Calculated properties

## cubic Al4As3N [P-43m, No. 215]
LAK results
remark: doubtful: it includes the strain energy of another functional's geometry
energy of mixing from AlAs and AlN in the F-43m structure: 278.1 meV/atom